According to HSE06 on r2SCAN geometries, a Ga atom (bonded to 4 O at 1.82 to 1.85 Å) in amorphous InGaZnO4 (cooled at 3 K/ps) (defect-free, quenched sample 3) (remark: such values missed their lab check; a learned potential made the glass; the sign means little, as η is near 1) has a quadrupole interaction constant C_Q of the ⁷¹Ga nucleus of -9.5 MHz.